{"formula": "the third transition state in the aqueous oxidation of the Al-Sb bond of Al(OH)2(H2O)-SbH2 (a cluster model of AlSb) by H2O2", "case": "3 further explicit waters, etchant at 1 mol/L, multistep oxidation; at this point: Sb-O forms, Al-Sb breaks, O-O breaks and H transfer", "xc": "ωB97M-V/SMD//B3LYP-D4", "WBI of the Al–Sb bond to the leaving group": 0.61, "q_IAO(central Al) [e]": 1.29, "IAO partial charge of the leaving antimony atom [e]": -0.13}